First-principles data

Crystal  System  Theory  Remark  Result
a-GaZnO (Ga:Zn = 5:1)  Ga atom (with a share of the trapped electrons; neighbours O at 1.93, 1.95 and 1.97 Å; nearest metal Zn at 2.60 Å; 1.29 Å from the defect) at an O vacancy (charge 0; the missing O was bonded to 2 Ga and 1 Zn; nearest metals Ga at 1.3 Å, Zn at 1.8 Å, Ga at 2.4 Å, Ga at 2.9 Å and Zn at 3.5 Å)  LAK on r2SCAN geometries  such values missed their lab check; a learned potential made the glass  ⁷¹Ga C_Q -30.5 MHz; electric-field-gradient (EFG) asymmetry η 0.17
a-InGaO (In:Ga = 1:5)  Ga atom (bonded to 4 O at 1.83 to 1.91 Å) (the higher in coupling of 2 such), undefected host, quenched structure no. 5  r2SCAN with semicore states  such values missed their lab check; a learned potential made the glass  ⁷¹Ga C_Q 18.0 MHz